Simulation summary

We ran LAK on monoclinic barium nitride (BaN6) (P2_1/m) and found that its calculated smallest direct gap is 4.242 eV.
When a Re-on-Ti substitution in cubic titanium cobalt germanide (Ti4Co7Ge6) (Im-3m) (sublattice concentration 1/8) is calculated with r²SCAN, the lattice constant a is 7.585 Å, the mean distance from the doped site to its 12 nearest neighbours is 2.701 Å and the change in volume per atom is -0.232 %.
We ran r²SCAN on the (10-11) surface of Ta10Ge7 (P-31m) (8.4 Å film) and found that its density of states within about 0.2 eV of the Fermi level is 0.444 states/eV per atom.
When a neutral Ba-on-Na antisite in hexagonal AsBa3Na3Sb2 (P-62m) (vs. pure elements, 27 atoms/cell) is calculated with PBEsol, the formation energy is 0.3 eV.